Simulation summary

HfSi3O8 (Cmmm, no. 65) was studied in HSE06@PBE, where its calculated band gap Eg equals 5.4 eV.

MgH2SeO5 (C2/c, no. 15) (on the lattice of MgH2SO5) was studied in HSE03, where its calculated band gap Eg equals 5.6 eV.